binary-encounter-Bethe (BEB) theory on G0W0 levels//ωB97X-D3(BJ) gives gaseous W(vinyl)Cl5 (name: pentachloro(vinyl)tungsten) (remark: not checked against measurements) a Maxwell-averaged electron ionisation rate coefficient ⟨σv⟩ at Te = 2 eV of 6.1e-16 m³/s, a Maxwell-averaged electron ionisation rate coefficient ⟨σv⟩ at Te = 3 eV of 5.6e-15 m³/s, a Maxwell-averaged electron ionisation rate coefficient ⟨σv⟩ at Te = 5 eV of 3.8e-14 m³/s and a Maxwell-averaged electron ionisation rate coefficient ⟨σv⟩ at Te = 10 eV of 2e-13 m³/s.
binary-encounter-Bethe (BEB) theory on G0W0 levels//ωB97X-D3(BJ) predicts that gaseous Ga(Me-amd) (name: (N,N'-dimethylacetamidinato)gallium) (remark: not checked against measurements) has a Maxwell-averaged electron ionisation rate coefficient ⟨σv⟩ at Te = 2 eV of 1.1e-15 m³/s, a Maxwell-averaged electron ionisation rate coefficient ⟨σv⟩ at Te = 3 eV of 6.4e-15 m³/s, a Maxwell-averaged electron ionisation rate coefficient ⟨σv⟩ at Te = 5 eV of 3.2e-14 m³/s and a Maxwell-averaged electron ionisation rate coefficient ⟨σv⟩ at Te = 10 eV of 1.5e-13 m³/s.
binary-encounter-Bethe (BEB) theory on G0W0 levels//ωB97X-D3(BJ) predicts that gaseous GeMe3(OiPr) (name: isopropoxytrimethylgermane) (remark: not checked against measurements) has a Maxwell-averaged electron ionisation rate coefficient ⟨σv⟩ at Te = 2 eV of 4.4e-16 m³/s, a Maxwell-averaged electron ionisation rate coefficient ⟨σv⟩ at Te = 3 eV of 4.1e-15 m³/s, a Maxwell-averaged electron ionisation rate coefficient ⟨σv⟩ at Te = 5 eV of 2.9e-14 m³/s and a Maxwell-averaged electron ionisation rate coefficient ⟨σv⟩ at Te = 10 eV of 1.6e-13 m³/s.
binary-encounter-Bethe (BEB) theory on G0W0 levels//ωB97X-D3(BJ) gives gaseous COBr (name: bromooxocarbon) (remark: not checked against measurements) a Maxwell-averaged electron ionisation rate coefficient ⟨σv⟩ at Te = 2 eV of 1.6e-16 m³/s, a Maxwell-averaged electron ionisation rate coefficient ⟨σv⟩ at Te = 3 eV of 1.4e-15 m³/s, a Maxwell-averaged electron ionisation rate coefficient ⟨σv⟩ at Te = 5 eV of 9.5e-15 m³/s and a Maxwell-averaged electron ionisation rate coefficient ⟨σv⟩ at Te = 10 eV of 5e-14 m³/s.
binary-encounter-Bethe (BEB) theory on G0W0 levels//ωB97X-D3(BJ) predicts that gaseous CHF2O (name: difluoromethoxy radical) (remark: not checked against measurements) has a Maxwell-averaged electron ionisation rate coefficient ⟨σv⟩ at Te = 2 eV of 1.5e-17 m³/s, a Maxwell-averaged electron ionisation rate coefficient ⟨σv⟩ at Te = 3 eV of 2.5e-16 m³/s, a Maxwell-averaged electron ionisation rate coefficient ⟨σv⟩ at Te = 5 eV of 2.8e-15 m³/s and a Maxwell-averaged electron ionisation rate coefficient ⟨σv⟩ at Te = 10 eV of 2.3e-14 m³/s.
binary-encounter-Bethe (BEB) theory on G0W0 levels//ωB97X-D3(BJ) predicts that gaseous ScH(tBu)2 (name: bis(tert-butyl)hydridoscandium) (remark: not checked against measurements) has a Maxwell-averaged electron ionisation rate coefficient ⟨σv⟩ at Te = 2 eV of 1.5e-15 m³/s, a Maxwell-averaged electron ionisation rate coefficient ⟨σv⟩ at Te = 3 eV of 9e-15 m³/s, a Maxwell-averaged electron ionisation rate coefficient ⟨σv⟩ at Te = 5 eV of 4.8e-14 m³/s and a Maxwell-averaged electron ionisation rate coefficient ⟨σv⟩ at Te = 10 eV of 2.2e-13 m³/s.
binary-encounter-Bethe (BEB) theory on G0W0 levels//ωB97X-D3(BJ) gives gaseous CF3CN (name: trifluoroacetonitrile) (remark: not checked against measurements) a Maxwell-averaged electron ionisation rate coefficient ⟨σv⟩ at Te = 2 eV of 2.1e-17 m³/s, a Maxwell-averaged electron ionisation rate coefficient ⟨σv⟩ at Te = 3 eV of 3.5e-16 m³/s, a Maxwell-averaged electron ionisation rate coefficient ⟨σv⟩ at Te = 5 eV of 4e-15 m³/s and a Maxwell-averaged electron ionisation rate coefficient ⟨σv⟩ at Te = 10 eV of 3.2e-14 m³/s.
binary-encounter-Bethe (BEB) theory on G0W0 levels//ωB97X-D3(BJ) predicts that gaseous Sc(NH2)3 (name: triamidoscandium) (remark: not checked against measurements) has a Maxwell-averaged electron ionisation rate coefficient ⟨σv⟩ at Te = 2 eV of 6e-16 m³/s, a Maxwell-averaged electron ionisation rate coefficient ⟨σv⟩ at Te = 3 eV of 4.1e-15 m³/s, a Maxwell-averaged electron ionisation rate coefficient ⟨σv⟩ at Te = 5 eV of 2.2e-14 m³/s and a Maxwell-averaged electron ionisation rate coefficient ⟨σv⟩ at Te = 10 eV of 1e-13 m³/s.
binary-encounter-Bethe (BEB) theory on G0W0 levels//ωB97X-D3(BJ) predicts that gaseous WF2Cl (name: chlorodifluorotungsten) (remark: not checked against measurements) has a Maxwell-averaged electron ionisation rate coefficient ⟨σv⟩ at Te = 2 eV of 2.9e-16 m³/s, a Maxwell-averaged electron ionisation rate coefficient ⟨σv⟩ at Te = 3 eV of 2.2e-15 m³/s, a Maxwell-averaged electron ionisation rate coefficient ⟨σv⟩ at Te = 5 eV of 1.4e-14 m³/s and a Maxwell-averaged electron ionisation rate coefficient ⟨σv⟩ at Te = 10 eV of 7.1e-14 m³/s.
binary-encounter-Bethe (BEB) theory on Hartree-Fock orbitals with an ωB97M-V threshold predicts that gaseous Ni(PMe3) (name: (trimethylphosphine)nickel) (remark: not checked against measurements; its ionization threshold is unsure; a ground state's spin is unsure) has a Maxwell-averaged electron ionisation rate coefficient ⟨σv⟩ at Te = 2 eV of 2.9e-15 m³/s, a Maxwell-averaged electron ionisation rate coefficient ⟨σv⟩ at Te = 3 eV of 1.1e-14 m³/s, a Maxwell-averaged electron ionisation rate coefficient ⟨σv⟩ at Te = 5 eV of 3.7e-14 m³/s and a Maxwell-averaged electron ionisation rate coefficient ⟨σv⟩ at Te = 10 eV of 1.4e-13 m³/s.
binary-encounter-Bethe (BEB) theory on G0W0 levels//ωB97X-D3(BJ) gives gaseous OsO3F (name: fluorotrioxoosmium) (remark: not checked against measurements) a Maxwell-averaged electron ionisation rate coefficient ⟨σv⟩ at Te = 2 eV of 8.3e-17 m³/s, a Maxwell-averaged electron ionisation rate coefficient ⟨σv⟩ at Te = 3 eV of 9.1e-16 m³/s, a Maxwell-averaged electron ionisation rate coefficient ⟨σv⟩ at Te = 5 eV of 7.8e-15 m³/s and a Maxwell-averaged electron ionisation rate coefficient ⟨σv⟩ at Te = 10 eV of 5.1e-14 m³/s.
binary-encounter-Bethe (BEB) theory on G0W0 levels//ωB97X-D3(BJ) gives gaseous ClNO (name: nitrosyl chloride) (remark: not checked against measurements) a Maxwell-averaged electron ionisation rate coefficient ⟨σv⟩ at Te = 2 eV of 1.2e-16 m³/s, a Maxwell-averaged electron ionisation rate coefficient ⟨σv⟩ at Te = 3 eV of 1.1e-15 m³/s, a Maxwell-averaged electron ionisation rate coefficient ⟨σv⟩ at Te = 5 eV of 7.7e-15 m³/s and a Maxwell-averaged electron ionisation rate coefficient ⟨σv⟩ at Te = 10 eV of 4.2e-14 m³/s.